formula; symmetry; system; method; remark; result
reaction HfH(cyclo[CCHCHCHCH])(NH)Cl* → HfH(NH)Cl* + cyclo[CCHCHCHCH]* on Hf/N-terminated HfN(100); -; -; r2SCAN+rVV10//rev-vdW-DF2; this method puts whole depositions too far uphill; ΔE of reaction with adsorbates at infinite separation 0.98 eV
TiTaN2; No. 141; Zn_i migration, atomically ordered alloy; r²SCAN; -; "Bader atomic charge of zinc in the transition-state configuration 0.81 e; local magnetic moment on Zn in the transition state 0 μ_B; relaxation volume at the saddle point 20.8 Å^3; nearest zinc-nitrogen distance at the transition state 1.83 angstrom; nearest zinc-titanium distance at the transition state 2.17 angstrom"
Mo (molybdenum); No. 229; cleavage through a sheet of Bi on Mo sites in the (100) plane, 2.52 Bi atoms/nm² (1 per 4 primitive surface cells), charge-neutral supercell, cleaved between atomic layers 1.58 Å apart; r2SCAN+rVV10 on r2SCAN geometries; "the same calculation in r2SCAN missed its lab check; r2SCAN probably overstates the clean faces' magnetism"; "relaxed ΔW_sep per Bi atom (bulk-to-surface E_seg, negative if embrittling) -4.49 eV; relative shift of the relaxed separation work from the pure-crystal value -24.2 %"
Aurivillius-phase strontium bismuth tantalate; No. 36; Er_Bi, chemical potentials referenced to the elemental phases; rev-vdW-DF2 with HSE06 band edges; "the guest's 4f shell is frozen; not checked against measurements"; "defect formation energy at mid-gap -5.30 eV; most stable charge state with the Fermi level at midgap 0.00 e"
RuTi; No. 221; dissolved Nb, Δμi ≤ 0 and vacancy E_f ≥ 0 as the only bounds on the rich limits, no limits from other compounds; optB86b-vdW on r2SCAN geometries; the same calculation in r2SCAN missed its lab check; "equilibrium activation energy for diffusion by the Ti vacancy mechanism, relative to its most stable site (Ru-rich limit) 4.71 eV; Q (V_Ti mechanism, equilibrium, Ti-rich, from the most stable site) 7.31 eV"
WC (tungsten carbide); No. 187; Br_i migration, in its equilibrium configuration Br kicks out a host C atom and occupies its site; RPBE on rescaled r2SCAN geometries; "not checked against measurements; the small cell strains the interstitial, raising its energy; the small cell strains the saddle, raising its energy; a lower path may have been missed"; "diffusion barrier in the (001) plane without zero-point correction 5.94 eV; migration energy Em within the (001) plane including r2SCAN ZPE 5.92 eV"
NbC; Fm-3m; Os on Nb's site; optB86b-vdW on r2SCAN geometries; not checked against measurements; heat of solution of osmium (references: bulk Os and bulk Nb) 3.75 eV
VAl3 (vanadium trialuminide); No. 139; tI8 D0₂₂, stretched along [100] under uniaxial stress; r²SCAN; run without spin, though a magnetic state lies lower at the highest stress; "σ_true at 1% tensile strain 2.02 GPa; σ_true at 2.5% tensile strain 5.02 GPa; σ_true at 5% tensile strain 9.80 GPa; σ_true at 7.5% tensile strain 14.2 GPa; σ_true at 10% tensile strain 17.9 GPa; σ_true at 12.5% tensile strain 20.6 GPa"
reaction Ni(tmeda)Cl2* + AlH(CH3)2* → Ni(tmeda)Cl* + AlH(CH3)2Cl* on Al-terminated Ni2Al3(10-11); -; tmeda: tetramethylethylenediamine; optB88-vdW//rev-vdW-DF2; "the same calculation in rev-vdW-DF2 missed its lab check; a lower path, on which other bonds change too, may exist; a much lower path may exist"; activation barrier with respect to the separately adsorbed reactants 1.31 eV
bulk solid CaO; Fm-3m; etch reaction CaO(s) + 2 Hhfac(g) → Ca(hfac)2(g) + H2O(g); rev-vdW-DF2//r2SCAN+rVV10; only r2SCAN+rVV10 has a lab check's verdict; ΔE_rxn per atom removed (overall reaction) -0.27 eV
the reaction SiHCl3* → SiHCl2* + Cl* on Ni/Si-terminated NiSi(111) precovered with 1.9 (EtCp) per nm²; -; 1.54 nm² cell; r2SCAN+rVV10//rev-vdW-DF2; "the same calculation in rev-vdW-DF2 missed its lab check on clean surfaces' barriers; the layer rearranges into a higher form than its reference, and a lower one may exist"; "forward activation barrier from the adsorbed reactant 1.10 eV; reverse barrier referenced to the products adsorbed separately 2.74 eV; ETS relative to the gas-phase reactant 0.57 eV"
AlN (aluminum nitride); No. 186; ordered alloy with C on 1 of 8 Al sites, wz-Al7CN8, charge-neutral, SG Cm, shear loading on (10-10) along [-12-10], remaining stresses relaxed; RPBE; "not checked against measurements; the cell distorts with no load, and only one orientation of that was followed; earlier instabilities weren't tested"; "ideal shear strength (first maximum of the true stress) 12.7 GPa; engineering shear strain at peak shear stress 18.8 %; change in ideal shear strength relative to the pure host -29.6 %"
bare W(110) surface; -; "F atom (in CF; bonded to C) of reacted CF3 (split into CF (on W) and 2 × F (on W)), coverage 0.88 × 10¹⁴ cm⁻²"; r2SCAN ΔSCF on r2SCAN+rVV10 geometries; "its lab check passed, but had no case like this; other products may be lower"; F 1s binding energy (referenced to the Fermi level, calibrated to one measured line) 685.08 eV
F_i in a-In-Ga-Zn-O (In:Ga:Zn = 1:3:2); -; -; HSE06 (relaxed in HSE06); "a learned potential made the glass; not checked against measurements; a lower hop is often missed; one hop doesn't show how mobile it is"; σ(Ea) over sites, lowest single hop of F, q = -1 0.32 eV
monoclinic hafnium oxide; -; Mg_Hf–Nb_Hf, charge 0, spin 1/2, about C1 symmetry, nucleus: O with 3 Hf at 2.03 to 2.16 Å, 2.88 Å from the atom with the most spin; r2SCAN on HSE06 geometries; "this charge is never the stable one; in a test radical the isotropic part was over 25% off the all-electron value"; "¹⁷O Fermi contact term -6.40 MHz; ¹⁷O anisotropic HFCC A_aniso (A∥ = A_iso + 2A_aniso) -6.50 MHz"
AlAs (aluminum arsenide); -; Ni_i, uncharged; PBEsol (partly with r2SCAN force constants) + T-matrix; "not checked against measurements; rough, as an atom is too loosely held to be harmonic"; lowest phonon scattering resonance frequency (sharp or broad) from phase-shift analysis 1.5 THz
CoSi2 (cobalt disilicide); No. 225; Be_Si; PBEsol on r2SCAN geometries; not checked against measurements; heat of solution of beryllium (references: bulk Be and bulk Si) 1.21 eV
gas-phase protolysis NiCp2 + HBr → NiCpBr + CpH; -; -; transition-state theory with Eckart tunneling on ωB97M-V//ωB97X-D3(BJ); "this method missed its lab check on rates; part of the path wasn't followed, so the barrier may be higher"; "log10 of the per-collision reaction probability at 100 °C in the high-pressure limit -12.6; log10 of the per-collision reaction probability at 200 °C in the high-pressure limit -10.7; log10 of the per-collision reaction probability at 300 °C in the high-pressure limit -9.4; log10 of the per-collision reaction probability at 400 °C in the high-pressure limit -8.5"
V_Ga near the interface of pseudomorphic Al0.5Ga0.5N on GaN(0001); -; 6.0 Å deep in Al0.5Ga0.5N, from interface 2 (N-polar (000-1) GaN against Al0.5Ga0.5N), 4-fold N coordinated; r²SCAN; "one site in one model; one charge is only metastable; a broken-symmetry spin state; the same calculation in HSE06 missed its lab check"; (+1/0) charge transition level above the VBM of GaN -0.21 eV
single Zn atom adsorbed at the B step edge (triangular microfacet) of Ag(111); -; -; transition-state theory on PBEsol with r2SCAN+rVV10's prefactor; "the same calculation in r2SCAN+rVV10 missed its lab check on barriers; only a scale, as the barrier is under 3 kT"; "k_terrace per path for hopping (T = 25 °C) 1.1e+11 s⁻¹; k_terrace per path for hopping (T = 100 °C) 1.8e+11 s⁻¹; k_terrace per path for hopping (T = 250 °C) 3.4e+11 s⁻¹; k_terrace per path for hopping (T = 400 °C) 4.9e+11 s⁻¹"
bare Cu(111) surface; -; "N atom (in C2H6N; bonded to 2 C, and to 2 Cu of the surface) of reacted Sn(NMe2)4 (split into C6H18N3Sn (on Cu) and C2H6N (on Cu)), coverage 0.67 × 10¹⁴ cm⁻²"; PBEsol ΔSCF on r2SCAN+rVV10 geometries; "its lab check passed, but had no case like this; other products may be lower"; N 1s binding energy (referenced to the Fermi level, calibrated to one measured line) 397.85 eV
α-cristobalite SiO2(101) with 4.9 single silanols per nm²; -; "band of the Si-O stretch of OH bonded to Si (the higher in wavenumber of 2 such; one mode per cell) at the reacting site before the step Zn-O-H* + Hf(NMe2)4 → Zn-O-Hf(NMe2)3* + HNMe2 (earlier: ZnMe2 binds at O-H and loses Me as CH4, then H2O replaces the grafted group's Me with OH, releasing CH4), 1.6 nm² cell"; PBEsol; not checked against measurements; IIR per cell (E ⊥ surface) 48 km/mol
the gas-phase protolysis In(CH3)Cl2 + HCl → InCl3 + CH4; -; -; r2SCAN-D4//ωB97X-D3(BJ); -; heat of reaction ΔH at 298 K -105.1 kJ mol⁻¹
layered hexagonal (held flat) AlN with C on 2.08% of the anion sites and O on 2.08% of the anion sites; -; Al48CN46O supercell, cell shape and volume relaxed to zero stress; r²SCAN; not checked against measurements; "lattice constant a 3.291 angstrom; c-axis lattice parameter 4.162 angstrom"